DFT results

(10-10) AgHfZn surface (#189), 20.1 Å film
functional: BEEF-vdW
remark: doubtful: it includes the strain energy of another functional's geometry
surface energy: 1.4 J/m2

Al<sub>2</sub>Lu<sub>5</sub>NSc (#107)
functional: r2SCAN+SOC
formation energy: -0.7 eV per atom

Ge<sub>4</sub>MgPd<sub>3</sub>Sr<sub>2</sub> (#115), neutral Mg<sub>Pd</sub> (5-fold site), 30-atom cell, from the pure elements
functional: HSE06
remark: doubtful: it includes the strain energy of another functional's geometry
formation energy: 1.3 eV

AsCNbTi (#186)
functional: r2SCAN
density of states within about 0.4 eV of the Fermi energy: 0.282 states/eV per atom

(100) KMnSb surface (#129), 9.1 Å film
functional: PBEsol
remark: not the ground state
E<sub>vac</sub> − E<sub>F</sub>: 2.8 eV

ilmenite-type ZnGeO3 (R-3), Cu substituting for Zn, 1 in 8
functional: HSE06
calculated occupied-unoccupied gap: 3.203 eV
total magnetization of the cell: 1 Bohr magnetons
maximum spin magnetic moment on a single atom: 0.808 Bohr magnetons

Na2TiGeO5 (P4/nmm), In substituting for Ge, 1 in 4
functional: HSE06
remark: doubtful: it includes the strain energy of another functional's geometry
energy of substitution: 4.5 eV

Cu<sub>4</sub>SnZn (#216), Ga<sub>Sn</sub>, 1 in 4
functional: r2SCAN+rVV10
remark: doubtful
energy of substitution: 0.2 eV

Cd2Hg2ZnS5 (F222), Ga substituting for Hg, 1 in 6
functional: HSE06
remark: doubtful: it includes the strain energy of another functional's geometry
energy of substitution: -0.2 eV

Au<sub>4</sub>Mg<sub>3</sub>Y<sub>2</sub>, (10-10) film, about 8 Å thick (on the ordered crystal's own axes), with Ag for the outermost Au
functional: PBEsol
mean NN distance: 2.785 Å
out-of-plane distance between the outermost atoms: 6.232 Å
substituent–host NN distance in the slab: 2.770 Å

RbAlPH (P63mc), Sn substituting for P, 1 in 18
functional: HSE06
a-axis lattice constant: 4.006 Å
c-axis length: 12.75 Å
doped-site bond distance d<sub>avg</sub>, averaged over the 3 nearest neighbours: 2.632 Å
relative change in volume per atom: 1.653 %

KRuO3 (R-3m), (10-11) surface, 4.5 Å film
functional: HSE06
calculated band gap E<sub>g</sub>: 0.0 eV